DFT results

| formula | symmetry | case | method | remark | result |
|---|---|---|---|---|---|
| monoclinic HfO2 | P21/c | vacancy of Hf next to a vacancy of O, on the O site with 3 Hf neighbours at a mean 2.08 Å, net spin 0 μB at charge -2 and 1 μB at charge -3, in a metastable form at charge -3 | DD-r²SCAN | from an extrapolated curve; such values missed their lab check | energy released on relaxing charge state -3 from the equilibrium geometry of charge state -2 to its own 1.42 eV; electron–phonon coupling strength (Huang–Rhys factor) in charge state -3, from the geometry of charge state -2 46 |
| BN | F-43m | vacancy of N, net spin 0 μB at charge +3 and 1 μB at charge +2 | DD-r²SCAN | such values missed their lab check | energy released on relaxing charge state +3 from the equilibrium geometry of charge state +2 to its own 0.98 eV; electron–phonon coupling strength (Huang–Rhys factor) in charge state +3, from the geometry of charge state +2 9.7; effective phonon energy at charge +3, +3/+2 configuration coordinate 95 meV; energy released on relaxing charge state +2 from the equilibrium geometry of charge state +3 to its own 0.94 eV; electron–phonon coupling strength (Huang–Rhys factor) in charge state +2, from the geometry of charge state +3 9.3; effective phonon energy at charge +2, +3/+2 configuration coordinate 94 meV |
| diamond cubic Si | - | Se_Si-Te_Si, total magnetization (μB): 1 for q = +1, 0 for q = 0 | HISS | depends on the cell's size; such values missed their lab check | energy released on relaxing charge state +1 from the equilibrium geometry of charge state 0 to its own 0.01 eV; electron–phonon coupling strength (Huang–Rhys factor) in charge state +1, from the geometry of charge state 0 0.74; effective phonon energy at charge +1, +1/0 configuration coordinate 17 meV; energy released on relaxing charge state 0 from the equilibrium geometry of charge state +1 to its own 0.01 eV; electron–phonon coupling strength (Huang–Rhys factor) in charge state 0, from the geometry of charge state +1 0.72; effective phonon energy at charge 0, +1/0 configuration coordinate 16 meV |
| zincite (ZnO) | - | N_O-Vac_Zn, μ_tot(q = +1) = 2 μB, μ_tot(q = 0) = 1 μB, q = +1 in a metastable atomic configuration | HSE | one charge is never the lowest (negative U); from an extrapolated curve; such values missed their lab check | energy released on relaxing charge state 0 from the equilibrium geometry of charge state +1 to its own 1.49 eV; electron–phonon coupling strength (Huang–Rhys factor) in charge state 0, from the geometry of charge state +1 42 |
| cubic Y2O3 | - | substitutional vanadium impurity at the yttrium site, Y site in a shell of 6 O, mean radius 2.28 Å, charge states +2 and +1 with net moments of 0 μB and 1 μB respectively | HSE | such values missed their lab check | energy released on relaxing charge state +2 from the equilibrium geometry of charge state +1 to its own 1.29 eV; electron–phonon coupling strength (Huang–Rhys factor) in charge state +2, from the geometry of charge state +1 33; effective phonon energy at charge +2, +2/+1 configuration coordinate 34 meV; energy released on relaxing charge state +1 from the equilibrium geometry of charge state +2 to its own 1.43 eV; electron–phonon coupling strength (Huang–Rhys factor) in charge state +1, from the geometry of charge state +2 46; effective phonon energy at charge +1, +2/+1 configuration coordinate 27 meV |
| beta-Si3N4 | P63/m, hexagonal | point defect Tc_Si, μ_tot(q = -3) = 0 μB, μ_tot(q = -4) = 1 μB, q = -4 in a metastable atomic configuration | r²SCAN | one charge is never the lowest (negative U); an unsure charge correction; one charge would lose its carrier to a band; such values missed their lab check | energy released on relaxing charge state -3 from the equilibrium geometry of charge state -4 to its own 1.14 eV; electron–phonon coupling strength (Huang–Rhys factor) in charge state -3, from the geometry of charge state -4 27; effective phonon energy at charge -3, -3/-4 configuration coordinate 37 meV; energy released on relaxing charge state -4 from the equilibrium geometry of charge state -3 to its own 0.87 eV; electron–phonon coupling strength (Huang–Rhys factor) in charge state -4, from the geometry of charge state -3 22; effective phonon energy at charge -4, -3/-4 configuration coordinate 32 meV |
| 4H-SiC | - | P_C-P_Si, hk configuration, C(h) and Si(k) sites, total magnetic moment 0 μ_B for q = +2 and 1 μ_B for q = +1 | DD-r²SCAN | one charge is never the lowest (negative U); the pair isn't bound at some charges; such values missed their lab check | energy released on relaxing charge state +2 from the equilibrium geometry of charge state +1 to its own 0.81 eV; electron–phonon coupling strength (Huang–Rhys factor) in charge state +2, from the geometry of charge state +1 14; effective phonon energy at charge +2, +2/+1 configuration coordinate 54 meV; effective phonon energy at charge +1, +2/+1 configuration coordinate 45 meV; emission linewidth at 0 K for hole capture by the +1 charge state 0.54 eV |
| 2H-AlN | - | Mg_Al-H_i, μ_tot(q = 0) = 0 μB, μ_tot(q = -1) = 1 μB, q = -1 in a metastable atomic configuration | HISS | one charge is never the lowest (negative U); such values missed their lab check | energy released on relaxing charge state 0 from the equilibrium geometry of charge state -1 to its own 4.19 eV |
| MgO | Fm-3m | Ni on Mg's site, net spin 2 μB at charge 0 and 1 μB at charge -1 | HSE | such values missed their lab check | energy released on relaxing charge state 0 from the equilibrium geometry of charge state -1 to its own 1.39 eV; electron–phonon coupling strength (Huang–Rhys factor) in charge state 0, from the geometry of charge state -1 20; effective phonon energy at charge 0, 0/-1 configuration coordinate 65 meV; energy released on relaxing charge state -1 from the equilibrium geometry of charge state 0 to its own 1.41 eV; electron–phonon coupling strength (Huang–Rhys factor) in charge state -1, from the geometry of charge state 0 20; effective phonon energy at charge -1, 0/-1 configuration coordinate 65 meV |
| rutile SnO2 | P42/mnm | Y on Sn's site, net spin 1 μB at charge 0 and 0 μB at charge -1 | HSE | from an extrapolated curve; such values missed their lab check | energy released on relaxing charge state 0 from the equilibrium geometry of charge state -1 to its own 1.04 eV; electron–phonon coupling strength (Huang–Rhys factor) in charge state 0, from the geometry of charge state -1 34 |
| HfZrO4 | Pc | Ta on Hf's site next to interstitial H, net spin 1 μB at charge -1 and 0 μB at charge -2, in a metastable form at charge -2 | r²SCAN | such values missed their lab check | energy released on relaxing charge state -1 from the equilibrium geometry of charge state -2 to its own 1.17 eV; electron–phonon coupling strength (Huang–Rhys factor) in charge state -1, from the geometry of charge state -2 50; effective phonon energy at charge -1, -1/-2 configuration coordinate 19 meV; effective phonon energy at charge -2, -1/-2 configuration coordinate 21 meV |
| zincblende GaAs | F-43m, cubic | As_Ga-H_i, total magnetization (μB): 1 for q = 0, 0 for q = -1 | HISS | one charge is never the lowest (negative U); such values missed their lab check | energy released on relaxing charge state 0 from the equilibrium geometry of charge state -1 to its own 0.12 eV; electron–phonon coupling strength (Huang–Rhys factor) in charge state 0, from the geometry of charge state -1 5.7; effective phonon energy at charge 0, 0/-1 configuration coordinate 20 meV; energy released on relaxing charge state -1 from the equilibrium geometry of charge state 0 to its own 0.13 eV; electron–phonon coupling strength (Huang–Rhys factor) in charge state -1, from the geometry of charge state 0 5.8; effective phonon energy at charge -1, 0/-1 configuration coordinate 21 meV |